DFT-PBE predicts that monoclinic NiCo₂S₄ in C2/m has an average distance from the Co site to its 9 nearest neighbors of 2.524 Å.
DFT-PBE predicts that monoclinic Co₂Al₉ in P2₁/c has an average distance from the Co site to its 9 nearest neighbors of 2.466 Å.
DFT-PBEsol gives Ti2PdCoSi4 in Pm an average distance from the Co site to its 9 nearest neighbors of 2.456 Å.